- amorphous InGaZnO4, In atom (bonded to 5 O; 3.29 Å from the defect) at an O vacancy holding one H (charge -1; as H on metal; the missing O was bonded to 1 In, 1 Ga and 1 Zn; nearest metals In at 1.8 Å, Zn at 1.9 Å, Ga at 2.1 Å, In at 2.7 Å and In at 3.5 Å): r²SCAN (remark: not checked against measurements; a learned potential made the glass; it may ionize in a larger cell; metals trap two of the electrons, and in HSE06 such forms are almost never as stable as charge +1; without the cell's charged background, about 0.2 eV higher per unit of positive charge; with the core hole its sign may differ) ΔE$_{B}$(In 1s, initial state) with respect to the pristine-film In average 0.20 eV, defect-induced initial-state shift in the In 1s binding energy of the same atom 0.16 eV